Simulation summary

PET-OMat-S+D3(BJ) (machine-learned potential) run on BiSbSe3 (Cm), at 3 GPa finished: average volume per atom = 25 Å3/atom
MACE-MPA-0 (machine-learned potential) run on trigonal NiPtCoFe3 (#156) finished: average volume per atom = 12 Å3/atom
PBEsol run on InAl2Sb3 (Cm) finished: average volume per atom = 31 Å3/atom
PBEsol run on Sn2GeSi (R3m), at 1 GPa finished: average volume per atom = 27 Å3/atom